An ordered alloy formed by replacing 1 out of every 16 Cu atoms with Cr in Cu (Fm3̄m) (neutral Cu15Cr cell of symmetry Im-3m, in tension along [110], other stresses relaxed) was studied in PBEsol (remark: not checked against measurements; earlier instabilities weren't tested), where its ideal tensile strength (ITS, first local maximum in true stress) equals 5.50 GPa, its nominal tensile strain at the stress maximum equals 7.5 % and its relative change in ideal tensile strength (ITS) compared with the undoped material equals -3.1 %.